SiO2(101) surface in the α-cristobalite phase with a silanol number of 4.9 OH/nm² (single silanols), etch step (*O)3Si(SH) + H2O(g) → (*O)2Si(OH)(SH) + *OH (H2O breaking the Si-O back bond), simulation box with 1.63 nm² in-plane area / HSE06-D3(BJ)//r2SCAN+rVV10 (remark: not checked against measurements) / adsorption energy before reaction (negative if bound): -0.56 eV / reaction energy (from the separated reactants to the product): 0.93 eV / reaction energy (from the separated reactants to the product, at the best site found): -0.06 eV
lone sodium (Na) atom on free-standing monolayer h-BN with an isolated B vacancy, lattice stretched 2% in both in-plane directions, as adsorbed, periodic sheet model with 71 atoms / r2SCAN+rVV10 / highest filled level relative to the vacuum (on the atom's side): -5.39 eV / lowest empty level relative to the vacuum (on the atom's side): -3.71 eV
gas-phase dissociation TiCp(NMe2)3⁻ → Ti(NMe2)3 + Cp⁻ / ωB97M-V//ωB97X-D3(BJ) (remark: not checked against measurements) / dissociation energy at 0 K: 2.26 eV
Si (silicon) [Fd-3m, #227], Te substituting for Si at an extrinsic stacking fault (ESF) on (111), charge q = 0, vs. the same site in the bulk crystal / PBEsol on rescaled r2SCAN geometries (VASP) (remark: not checked against measurements) / site energy (1.2 Å from the fault's middle, in cubic stacking): -0.026 eV / site energy (2.0 Å from the fault's middle, in hexagonal stacking): 0.050 eV / site energy (5.1 Å from the fault's middle, in cubic stacking): -0.070 eV
O at the Σ5 (001) twist grain boundary in bcc Mo, interstitial, 1.01 solute atoms per nm² / r2SCAN meta-GGA / shortest O-Mo distance: 2.17 Å / Bader charge of the O solute: -1.26 e / expansion normal to the boundary, relative to the clean one: 0.04 Å
fluorinated monoclinic HfO2(001), with 7.6 bridging F per nm², etch step HBr(g) → Br (on 1 Hf) + H (on 1 O) (HBr splitting its H-Br bond, starting over Hf and O), 1.06 nm² cell / ωB97M-V//r2SCAN+rVV10 (remark: not checked against measurements; the surface is metastable, as it has a lower form) / adsorption energy before reaction (negative if bound): -0.59 eV / reaction energy (from the separated reactants to the product): -1.49 eV
gas-phase ion-pair formation e⁻ + [Cu(iPr-amd)]2 → Cu(iPr-amd)⁺ + Cu(iPr-amd)⁻ (rearranged) + e⁻, iPr-amd: N,N'-diisopropylacetamidinato / ωB97M-V//ωB97X-D3(BJ) (remark: not checked against measurements) / thermochemical threshold energy at 0 K: 10.02 eV
rutile titania, Br-for-O substitution / r2SCAN meta-GGA / unpaired electrons (charge +1): 0.0 / unpaired electrons (charge 0): 1